Simulation summary

trinickel aluminide (Ni$_3$Al) (space group Pm$\bar{3}$m, #221), He bound to the Al vacancy, 12 Ni neighboring He, counting the cost of forming the Al vacancy, chemical potentials from gas-phase He and elemental Al
functional: r2SCAN+rVV10 on rescaled r2SCAN geometries
remark: not checked against measurements; run without spin, though r2SCAN would give the crystal moments
E$_{sol}$ (no ZPE): 5.52 eV
solution energy including r2SCAN zero-point energy: 5.60 eV

amorphous SiO2 with 4.1 OH per nm², reaction O-H* + SiH3Cl → O-SiH3* + HCl (first ligand exchange), 1.45 nm² cell
functional: RPBE//r2SCAN+rVV10
remark: not checked against measurements; one patch of a glass that a learned potential made
reactant adsorption energy (negative if bound): 0.07 eV
energy of reaction ΔE$_r$ (reactants and products both separated): 0.20 eV
final-state energy with the by-product desorbed, referenced to the isolated reactants (best site found): 0.08 eV
pre-desorption reaction energy E$_{rxn}$ (vs. separated reactants): 0.15 eV
desorption energy of the gas-phase product: 0.05 eV